Calculated properties

SrLaAuSTe₂ in Cmcm, no. 63, -0.8% equibiaxial strain in (001) by r2SCAN meta-GGA => energy relative to the unstrained cell 1.075 meV/atom, mean in-plane stress, positive in tension -0.750 GPa
ordered In₀.₅Al₀.₅Sb in P-4m2, no. 115, +0.8% equibiaxial strain in (001) by PET-MAD-S 1.6+D3(BJ) (machine-learned potential) => energy relative to the unstrained cell 0.816 meV/atom, mean in-plane stress, positive in tension 0.518 GPa
TiMnCoSn in F-43m, no. 216, -1.5% equibiaxial strain in (001) by PET-OMat-S (machine-learned potential) => energy relative to the unstrained cell 6.553 meV/atom, mean in-plane stress, positive in tension -5.035 GPa
Zn₃S₂Se in I-4m2, no. 119, biaxially strained by -1.5% in the (100) plane, cell otherwise fixed by PET-OMat-S (machine-learned potential) => energy relative to the unstrained cell 4.708 meV/atom, mean in-plane stress, positive in tension -2.454 GPa
BaAg₂TiF₈ in P2/m, no. 10, -1.5% equibiaxial strain in (100) by r²SCAN+rVV10 => energy relative to the unstrained cell 2.205 meV/atom, mean in-plane stress, positive in tension -1.573 GPa
Bi2ScAlO6 in R3, +1.5% biaxial strain in the (0001) plane, other dimensions held by DFT (PBEsol) => energy relative to the unstrained cell 6.079 meV/atom, mean in-plane stress, positive in tension 5.086 GPa
1T-HfSe2 in P-3m1, +4.5% shear strain between [1-100] and [0001] by DFT-LDA => energy relative to the unstrained cell 2.247 meV/atom, shear stress 0.644 GPa
Cu₂Ga₂STe₃ in C2, no. 5, strained +3.6% in shear between [100] and [010] by DFT (PBEsol) => energy relative to the unstrained cell 3.970 meV/atom, shear stress 1.450 GPa
BaPtZn in P6₃/mmc, no. 194, +2% strain along [11-20], no Poisson relaxation by PET-OMat-S (machine-learned potential) => energy relative to the unstrained cell 2.490 meV/atom, uniaxial stress, positive in tension 1.474 GPa
Ca₄OS₃ in Pmn2₁, no. 31, strained +3.6% in shear between [100] and [010] by BEEF-vdW => energy relative to the unstrained cell 0.448 meV/atom, shear stress 0.151 GPa
Cs2TlVSe4 in I-42m, -1.5% uniaxial strain along [110] by DFT (PBEsol) => energy relative to the unstrained cell 0.028 meV/atom, uniaxial stress, positive in tension -0.019 GPa
Ge2S3 in R-3, -1% uniaxial strain along [0001] by rVV10 => energy relative to the unstrained cell 0.168 meV/atom, uniaxial stress, positive in tension -0.247 GPa
Y₂CBr₂ in R-3m, no. 166, strained +1.2% in shear between [11-20] and [0001] by r²SCAN+rVV10 => energy relative to the unstrained cell 0.109 meV/atom, shear stress 0.122 GPa
ordered Cd₀.₂Zn₀.₈Se in R3m, no. 160, -1.5% equibiaxial strain in (0001) by PET-MAD-S 1.6 (machine-learned potential) => energy relative to the unstrained cell 3.742 meV/atom, mean in-plane stress, positive in tension -1.727 GPa
δ-Pd2Al3 in P-3m1, +2% biaxial strain in the (11-20) plane by EAM (force field) => energy relative to the unstrained cell -8.270 meV/atom, mean in-plane stress, positive in tension -2.312 GPa
AlIn₃NP₃ in Cm, no. 8, strained +3.6% in shear between [100] and [010] by PET-MAD-S 1.6 (machine-learned potential) => energy relative to the unstrained cell 2.556 meV/atom, shear stress 1.097 GPa